DFT results

rev-vdW-DF2//PBE0-D3(BJ) run on gas-phase reaction Al(CH3)2Cp → Al(CH3)Cp + CH3 (remark: not checked against measurements) finished: reaction enthalpy at 298 K = 304.9 kJ/mol